Computed values

At the HSE06 level, orthorhombic O₈SiTiZr₂ [Pmm2] shows a calculated band-gap energy of 3.85 eV.
According to PBEsol, chalcopyrite InGaP2 [I-42d] (-1.5% biaxial strain in the (001) plane) has an energy relative to the unstrained structure of 3.740 meV atom⁻¹ and a direction-averaged in-plane stress σip (positive for tension) of -1.749 GPa.
At the PBEsol level, tetragonal BaO₂ [I4/mmm] shows a hole eff. mass (directional harmonic avg.) of 3.052 mₑ.
According to PBEsol, tetragonal CoGaSn [I4mm] has a net spin moment of 0.14 μB per atom.
According to LAK, tetragonal Bi₂O₆Zn [P4₂/mnm] (+2% equibiaxial strain in (001)) has an atomic volume of 13.5 Å³ per atom.
At the PBE level, CrV2CGe [Cmcm] shows a highest spin magnetic moment among all atomic sites of 1.210 Bohr magnetons.
At the rev-vdW-DF2 level, tetragonal MgO₄Sn₃ [P4mm] shows a calculated band-gap energy of 1.21 eV.
According to rev-vdW-DF2, h-BN (uniaxial strain ∥ [11̄00]: +3%) has an average transverse strain of -0.204 %.
According to GFN1-xTB (tight binding), PbBi2Te4 [I-4m2] (at 1.5 GPa) has an atomic volume of 31.8 Å³ per atom.
At the PBE+D3(BJ) level, NaLiBa2Sb2 [P-62m] shows an electron effective mass of 0.24 mₑ.
At the PBEsol level, orthorhombic C₂O₆Sn [C222] shows a lowest optical-branch frequency at the BZ center (negative for an imaginary mode) of -269.8 cm-1.
According to PET-OMAD-S (machine-learned potential), monoclinic ordered Ga₀.₇₅Al₀.₂₅N [Cm] (uniaxial strain ∥ [001]: +1.2%) has an energy relative to the unstrained structure of 1.398 meV atom⁻¹ and a uniaxial normal stress (compression negative) of 3.360 GPa.
At the PET-OMat-S (machine-learned potential) level, trigonal AsCd₂Cl [P3m1] (pressure: 4.5 GPa) shows an atomic volume of 25.5 Å³ per atom.
According to PBEsol, orthorhombic ReTa [Cmmm] has a near-Fermi-level density of states (DOS, window half-width ≈ 0.2 eV) of 0.512 states/eV per atom and a ⟨vF⟩ of 6.967 10⁵ m/s.
According to r2SCAN+D3(BJ)-ATM, trigonal Al₂InNP₂ [P3m1] has a calculated band-gap energy of 0.00 eV.
At the rSCAN level, trigonal C₂GaTa [P3m1] (remark: doubtful: it includes the strain energy of another functional's geometry) shows a formation energy per atom of 0.24 eV atom⁻¹.
At the PET-OMat-S (machine-learned potential) level, rhombohedral Co₂Ni₂Pd [R3̄m] shows a lowest optical-branch frequency at the BZ center (negative for an imaginary mode) of 74.94 cm-1.
At the LDA level, rhombohedral SbScSeTe₂ [R3m] (-3% (0001) biaxial strain, out-of-plane dimension fixed) shows a calculated band-gap energy of 0.00 eV.
At the LDA level, tetragonal NdOSbZn [P4/nmm] (-0.75% equibiaxial strain in (001)) shows a near-Fermi-level density of states (DOS, window half-width ≈ 0.2 eV) of 2.664 states/eV per atom, a spin polarization near the Fermi level of 95.59 %, a highest spin magnetic moment among all atomic sites of 2.953 Bohr magnetons, an energy relative to the unstrained structure of 1.123 meV atom⁻¹ and a direction-averaged in-plane stress σip (positive for tension) of -1.032 GPa.
According to r2SCAN, monoclinic C₇Ta₄Ti₂W [Cm] (-0.8% equibiaxial strain in (001)) has an energy relative to the unstrained structure of 3.013 meV atom⁻¹ and a direction-averaged in-plane stress σip (positive for tension) of -5.466 GPa.
According to r2SCAN+D3(BJ), orthorhombic B₃GaN₃Sb [Pmm2] (remark: doubtful: it includes the strain energy of another functional's geometry) has a formation energy per atom of -0.23 eV atom⁻¹.
According to LAK, orthorhombic ordered Ta₀.₃₇₅Nb₀.₆₂₅N [Imm2] (+2.4% axial strain along [001] at fixed cross-section) has a near-Fermi-level density of states (DOS, window half-width ≈ 0.4 eV) of 0.162 states/eV per atom.
At the vdW-DF-cx level, tetragonal CaO₂ [I4/mmm] shows an electron effective mass of 1.51 mₑ.
According to PBEsol, orthorhombic CsNbO₃ [Amm2] has a formation energy per atom of -2.48 eV atom⁻¹.
At the PBE+D3(BJ) level, hexagonal C₇GeSi₄ [P6̄] (remark: doubtful: the gap is so narrow that the bands may be inverted) shows an electron effective mass of 0.06 mₑ.
According to GW (G₀W₀@LDA), Na2S [P63/mmc] has a calculated lowest direct band-gap energy E_dir of 3.097 eV.
At the Stillinger-Weber (force field) level, rhombohedral ordered CdSe₀.₅Te₀.₅ [R3m] (remark: without LO-TO splitting) shows a highest-frequency Γ mode without LO–TO splitting of 242 cm-1.
According to PBE, orthorhombic Fe₄PdRu [Cmme] has an atomic volume of 13.0 Å³ per atom.
According to PBE, orthorhombic Ga₂InN₇Sc₂Y₂ [Imm2] (remark: doubtful: it includes the strain energy of another functional's geometry) has a formation energy per atom of -0.91 eV atom⁻¹.
According to MACE-MPA-0 (machine-learned potential), MoTiN2 [P4/mmm] has a C44 of 38.73 GPa, a Poisson's ratio (Voigt–Reuss–Hill average) of 0.370, a longitudinal wave velocity of the polycrystalline aggregate of 7.282 km/s, a transverse wave speed cT in a polycrystalline solid of 3.307 km/s and a Debye temperature from elastic constants of 518.9 K.
At the rev-vdW-DF2 level, orthorhombic CuGaO₂ [Cmc2₁] (+1.5% equibiaxial strain in (001)) shows an energy relative to the unstrained structure of 3.109 meV atom⁻¹ and a direction-averaged in-plane stress σip (positive for tension) of 2.973 GPa.
At the PBE level, hexagonal Ta₃Te₄ [P6₃/m] shows a formation energy per atom of -0.29 eV atom⁻¹.